DFT results

[r2SCAN+D4] CuGaAlF7 (Cc): formation energy = -2.92 eV atom⁻¹
[r2SCAN] hexagonal Fe3Sn: formation energy = 0.07 eV atom⁻¹